First-principles data

According to MACE-MPA-0 (machine-learned potential), PbHgSe2 (No. 26) has a lowest ω_opt(Γ) (< 0 if imaginary) of 14.50 1/cm. According to optB88-vdW, Au2CuTiTe4 (No. 121) has a calculated energy gap of 0.00 eV. At the HSE06 hybrid DFT level, MnFe3PtPd (No. 25) (remark: doubtful: it includes the strain energy of another functional's geometry) shows a formation energy of -0.15 eV atom⁻¹. According to TPSS, Al2Ti2O7 (No. 15) (pressure: 6 GPa) has a calculated direct band gap of 3.700 eV. According to HSE12s, Co4RhNiAl6 (Imm2) (-0.5% uniaxial strain along [001]) has an average DOS within approximately ±0.4 eV of the Fermi level of 0.289 states/eV per atom, a spin polarisation near the Fermi level of -21.70 % and a maximum local spin moment of 1.626 Bohr magnetons. According to DFT-LDA, BSe (No. 194) has an aggregate compressional wave velocity VP of 6.351 km/s, a speed of sound (shear waves, polycrystal) of 3.939 km/s and a ΘD (elastic) of 544.3 K. At the GGA-PBEsol level, Fe4PdAl2 (No. 166) (pressure: 2 GPa) shows a lattice constant a of 4.025 Å, a c lattice constant of 17.95 Å, a crystal density of 7.591 g/cm3, a mean NN distance of 2.425 Å and an avg. NN distance at the Pd site (8 neighbors) of 2.530 Å. At the r2SCAN meta-GGA level, LaBiIn2O6 (No. 31) shows a median optical transition energy of 7.216 eV.